Computed values

YbIr, thin film exposing the (110) face, about 12 Å thick, with Co for the outermost Ir / HSE12 / density of states within about 0.2 eV of the Fermi energy 0.271 states/eV per atom / spin polarisation in the vicinity of the Fermi level -2.75 % / largest atomic spin magnetic moment 1.981 μ_B
CrNi2 (I4/mmm), (001) surface, 10.7 Å film / r2SCAN+rVV10 / density of states within about 0.2 eV of the Fermi energy 1.221 states/eV per atom